First-principles data

We ran HSE06 on SnTe (R3m) and found that its assured DOS mass m_d* for holes from HSE06 is 0.17 m_0.

When Be2 O8 V2 Zn1 (P-3) is calculated with r²SCAN, the ρ_calc is 3.63 g cm⁻³, the E_compound − E_competing phases is 15 meV per atom and the cohesive energy of the solid is 5.68 eV per atom.

When beta1-Cu₃Al (Fm-3m) is calculated with r²SCAN, the bulk elastic modulus is 152 GPa.

When Hf1 K2 O6 W1 (Fm-3m) is calculated with r²SCAN+rVV10, the formation energy is -2.84 eV per atom.

When LiBe2InTe4 (I-42m) (wavelength: 470, thickness: 400, diameter: 20, bias: 0.8, gap: HSE06, bands: semilocal) is calculated with AMSET (on r²SCAN's bands), the electron mobility in the photodiode is 104.8 cm²/Vs and the photodiode hole mobility μ_h is 113.1 cm²/Vs.

When O6 Si2 W1 (C2/c) is calculated with HSE06, on the structure from r²SCAN+U, of the electrons alone, at long wavelengths, the n_max − n_min is 0.006 and the refr. index is 1.802.

When O5 Rb3 Re1 (P2₁2₁2₁) is calculated with r²SCAN0, the volume per atom is 22.0 Å³ per atom.

We ran r²SCAN on Ru1 Sb2 Te1 (P2₁/c) and found that its bulk elastic modulus is 96 GPa.